PBEsol on HSE06 geometries run on m-zirconium(IV) oxide, Mg-Ge pair (Mg_Zr–Ge_Zr), charge -1, spin 1/2, about C1 symmetry, nucleus: Zr with 7 O at 2.05 to 2.31 Å, 3.64 Å from the atom with the most spin (remark: this charge is never the stable one; the isotropic part lacks core polarization) finished: axial ⁹¹Zr hyperfine coupling b (A∥ = a + 2b) = -1.14 MHz